Compound, Symmetry, Theory, Energy of formation [eV/atom]
MnFeSn intermetallic, No. 194, SevenNet-0 (machine-learned potential), 0.12